According to transition-state theory on RPBE with PBEsol's prefactor, a single Pd adatom at a B step (with a triangular microfacet) of Ru(0001) (remark: the same calculation in r2SCAN+rVV10 missed its lab check on barriers) has an intralayer hop rate per path on the terrace, 25 °C of 2.3e+09 s⁻¹, an intralayer hop rate per path on the terrace, 100 °C of 9.1e+09 s⁻¹ and an intralayer hop rate per path on the terrace, 250 °C of 4.3e+10 s⁻¹.